Mn in place of Al at the Σ = 9 (221) symmetric tilt grain boundary (tilt axis [1-10]) in CsCl-type RuAl, replacing the least crowded aluminum atom, one solute atom for every 0.80 nm² by DFT (r2SCAN) (remark: not checked against measurements) → E_seg vs. substitutional solute in bulk RuAl (E_seg < 0: segregation favored) 0.01 eV
Cu_Al substitutional defect at the coincidence-site interface of RuAl(110) and TiN(111) with N termination of TiN, substitution at the most compressed Al site, coverage one solute per 1.64 nm², 13 and 21 surface cells matched, relative rotation 11.3°, TiN strained 1.7% and -1.2% by DFT (r2SCAN) (remark: not checked against measurements; an idealized interface, with no sites tried inside the TiN) → E_seg vs. substitutional solute in bulk RuAl (E_seg < 0: segregation favored) -0.09 eV